DFT results

According to r²SCAN, Te substituting for Ge in ZrGeO4 [I41/a] (1 in 4) has a lattice constant c of 10.57 Å, a mean distance from the doped site to its 4 nearest neighbours of 2.019 Å and a change in volume per atom of 4.465 %. According to r²SCAN, P substituting for O (next to 1 Nb and 2 V) in VNbO4 [I-4m2] (1 in 20) has a lattice constant c of 9.612 Å, a mean distance from the doped site to its 3 nearest neighbours of 2.218 Å and a change in volume per atom of 1.157 %.